Computed values

quartz (SiO$_2$) [P3$_2$21], O$_{i}$ defect, charge -2, atom: O with 2 Si at 1.67 to 1.75 Å, part of the defect; HSE06 ΔSCF on r²SCAN geometries (remark: such values missed their lab check); binding-energy shift of the O 1s photoemission peak from its position in the defect-free material: -4.56 eV
SiO$_2$ film on the Si(110) substrate, O atom (bonded to 2 Si at 1.64 to 1.65 Å with an angle of 128°; 3.3 Å from the defect's centre; 0.9 Å into the amorphous SiO2 from the interface) at a Si dangling bond (backed by three Si, a centre of the Pb family) (charge +1; 1.1 Å into the Si from the interface) in a stack; HSE06 ΔSCF (remark: atoms' shifts narrowly missed their lab check; one small model of the interface); E$_B$ − ⟨E$_B$⟩ for O 1s (average taken inside the amorphous SiO$_2$ without the defect): -0.54 eV
amorphous In2O3, O atom (neighbours In at 2.04 Å (which has 5 O), In at 2.24 Å (5 O), In at 2.26 Å (6 O), In at 2.29 Å (7 O); 2.7 Å from the defect) at an O vacancy (charge 0; the missing O was bonded to 4 In; nearest metals In at 1.6 Å, In at 1.8 Å, In at 2.4 Å, In at 2.5 Å and In at 3.7 Å); HSE06 ΔSCF on r²SCAN geometries (remark: not checked against measurements; a learned potential made the glass); ΔBE(O 1s) relative to the O mean in the defect-free film: 0.36 eV
a-InZnO (In:Zn = 1:2), O atom (neighbours Zn at 1.95 Å (which has 4 O), Zn at 2.12 Å (5 O), In at 2.16 Å (5 O), In at 2.17 Å (5 O); 3.87 Å from the defect) at interstitial H (charge -1; as H on metal; nearest metals Zn at 1.6 Å, In at 2.0 Å, Zn at 2.3 Å, Zn at 2.8 Å and In at 3.3 Å); LAK ΔSCF on r²SCAN geometries (remark: not checked against measurements; a learned potential made the glass; usually not the lowest form at this charge; without the cell's charged background, about 0.2 eV higher per unit of positive charge); ΔBE(O 1s) relative to the O mean in the defect-free film: -0.20 eV
low-density a-InGaZnO$_4$ model with ρ = 5.24 g·cm⁻³, O atom (neighbours Ga at 1.84 Å (which has 4 O), Ga at 1.89 Å (4 O), Zn at 2.01 Å (5 O); 2.53 Å from the defect) at an O vacancy holding one H (charge -1; as H on metal; the missing O was bonded to 2 In and 1 Ga; nearest metals In at 1.6 Å, In at 2.0 Å, In at 2.9 Å, In at 3.5 Å and Ga at 3.5 Å); LAK ΔSCF on r²SCAN geometries (remark: not checked against measurements; a learned potential made the glass; metals trap two of the electrons, and in HSE06 such forms are almost never as stable as charge +1; without the cell's charged background, about 0.2 eV higher per unit of positive charge); ΔBE(O 1s) relative to the O mean in the defect-free film: 0.21 eV
orthorhombic Hf0.5Zr0.5O2(100) on amorphous SiO2, O atom (bonded to 2 Zr at 2.02 to 2.11 Å and 1 Hf at 2.13 Å; 3.2 Å from the defect's centre; 1.9 Å into the orthorhombic Hf0.5Zr0.5O2 from the interface) at an O vacancy (charge -2; 0.3 Å into the orthorhombic Hf0.5Zr0.5O2 from the interface) in a stack; r²SCAN ΔSCF on HSE06 geometries (remark: atoms' shifts narrowly missed their lab check; one small model of the interface; the alloy is an ordered stand-in); defect-induced shift in the O 1s binding energy of the same atom: -0.55 eV
a-Al$_2$O$_3$-coated a-InGaZnO$_4$, O atom (bonded to 1 Ga at 1.87 Å, 2 Zn at 2.04 to 2.17 Å and 1 In at 2.17 Å; 3.5 Å from the defect's centre; 4.1 Å into the amorphous InGaZnO4 from the interface) at interstitial H (charge +1; 4.7 Å into the amorphous InGaZnO4 from the interface) in a stack; PBEsol ΔSCF on HSE06 geometries (remark: atoms' shifts narrowly missed their lab check; one small model of the interface; includes a wider rearrangement of the stack; not converged with the cell's size); E$_B$ − ⟨E$_B$⟩ for O 1s (average taken inside the amorphous InGaZnO$_4$ without the defect): 0.97 eV; initial-state O 1s CLS vs. the mean line of the defect-free a-InGaZnO$_4$ interior: 0.94 eV
a-InGaO (In:Ga = 3:1), O atom (neighbours Ga at 1.85 Å (which has 5 O), Ga at 1.92 Å (5 O), In at 2.19 Å (6 O)), defect-free quenched configuration #4; LAK ΔSCF on r²SCAN geometries (remark: not checked against measurements; a learned potential made the glass); ΔBE(O 1s) relative to the O mean in the defect-free film: -0.52 eV
amorphous oxide with a metal composition of In:Ga:Zn = 2:2:1, O atom (of a hydroxyl; neighbours Zn at 2.01 Å (which has 4 O), In at 2.25 Å (5 O), In at 2.27 Å (6 O); H at 0.989 Å; 0.99 Å from the defect) at interstitial H (charge -1; as a hydroxyl; nearest metals Zn at 2.6 Å, In at 2.7 Å, In at 2.8 Å, In at 3.0 Å and Ga at 3.2 Å); LAK ΔSCF on r²SCAN geometries (remark: a learned potential made the glass; metals trap two of the electrons, and in HSE06 such forms are almost never as stable as charge +1; includes a lasting rearrangement of the glass; without the cell's charged background, about 0.2 eV higher per unit of positive charge); ΔBE(O 1s) relative to the O mean in the defect-free film: 0.94 eV
amorphous In-Ga-Zn oxide (In:Ga:Zn = 1:1:4), O atom (neighbours Zn at 1.87 Å (which has 4 O), Zn at 1.94 Å (5 O), Zn at 2.03 Å (6 O), Ga at 2.04 Å (5 O)), defect-free, quenched sample 3; LAK ΔSCF on r²SCAN geometries (remark: not checked against measurements; a learned potential made the glass); ΔBE(O 1s) relative to the O mean in the defect-free film: -0.41 eV
pristine (010) facet of Pnma NiSi (smallest lattice constant b), O atom (bonded to C, and to Si of the surface; accepting an H bond from O) of intact adsorbed hexafluoroacetylacetone (enol), at a coverage of 0.89/nm²; RPBE ΔSCF on r²SCAN+rVV10 geometries (remark: not checked against measurements; the thin slab distorts; the surface is metastable, as it has a lower form); core-level O 1s binding-energy shift (relative to O bonded to C in gaseous Hhfac, after adding the adsorbate-free surface's work function): -1.89 eV
a-GaZnO (Ga:Zn = 1:2), O atom (neighbours Zn at 1.90 Å (which has 4 O), Zn at 1.91 Å (3 O), Zn at 1.93 Å (4 O); 2.94 Å from the defect) at an O vacancy holding two H (charge 0; as two H on metals; the missing O was bonded to 1 Ga and 3 Zn; nearest metals Zn at 1.6 Å, Ga at 1.9 Å, Zn at 1.9 Å, Zn at 3.0 Å and Zn at 3.2 Å); LAK ΔSCF on r²SCAN geometries (remark: not checked against measurements; a learned potential made the glass); ΔBE(O 1s) relative to the O mean in the defect-free film: -1.17 eV
TiN(001)/a-Ta$_2$O$_5$/TiN(001) stack with 5.2 extra O atoms per nm², O atom (bonded to 1 Ti at 1.83 Å and 1 Ta at 1.86 Å with an angle of 121°; 1.8 Å into the amorphous Ta2O5 from the electrode's outer plane) in a stack; PBEsol ΔSCF on r²SCAN geometries (remark: atoms' shifts narrowly missed their lab check; one small model of the interface; the shift's zero is unsure by a few tenths of an eV); E$_B$ − ⟨E$_B$⟩ for O 1s (average taken in amorphous Ta$_2$O$_5$, 3–5.5 Å from the metal): -0.62 eV; initial-state component of the O 1s BE shift (vs. mean BE 3–5.5 Å from the metal in a-Ta$_2$O$_5$): -0.11 eV; final-state screening component of the O 1s XPS shift relative to the mean line 3–5.5 Å into the amorphous Ta$_2$O$_5$ from the metal: -0.51 eV
SiO$_2$/Si$_{0.75}$Ge$_{0.25}$(001) system with the in-plane lattice parameter fixed to that of Si, O atom (bonded to 2 Si at 1.62 Å with an angle of 148°; 2.4 Å from the defect's centre; 5.5 Å into the amorphous SiO2 from the interface) at an O vacancy (charge 0; 4.5 Å into the amorphous SiO2 from the interface) in a stack; PBEsol ΔSCF on HSE06 geometries (remark: atoms' shifts narrowly missed their lab check; one small model of the interface; the alloy is an ordered stand-in); E$_B$ − ⟨E$_B$⟩ for O 1s (average taken inside the amorphous SiO$_2$ without the defect): -0.20 eV; initial-state O 1s CLS vs. the mean line of the defect-free a-SiO$_2$ interior: -0.01 eV; final-state contribution to the O 1s core-level shift relative to the mean line inside defect-free amorphous SiO$_2$: -0.19 eV
hydroxylated α-Al$_2$O$_3$(0001) (15.3 bridging OH/nm²), O atom (in C3H9HfO3; bonded to C and Hf; accepting an H bond from O; one of 3 alike) of the adsorbed product of the step O-H* + Hf(OMe)4 → O-Hf(OMe)3* + MeOH, at a coverage of 0.73/nm²; r²SCAN ΔSCF on r²SCAN+rVV10 geometries (remark: not checked against measurements; the product may have lower forms); change in oxygen 1s binding energy from that of oxygen bonded to carbon and hafnium in hafnium(IV) methoxide vapour: -1.81 eV; initial-state part of the O 1s shift (relative to O bonded to C and Hf in gaseous Hf(OMe)4): -0.95 eV; final-state (screening) part of the O 1s shift (relative to O bonded to C and Hf in gaseous Hf(OMe)4): -0.86 eV
wurtzite ZnO [P6$_3$mc], Al$_{Zn}$-Mg$_{Zn}$, charge +1, atom: O with 1 Al at 1.79 Å, 1 Mg at 2.01 Å and 2 Zn at 2.05 Å, 1.8 Å from the defect; PBEsol ΔSCF on r²SCAN geometries (remark: such values missed their lab check); binding-energy shift of the O 1s photoemission peak from its position in the defect-free material: 0.94 eV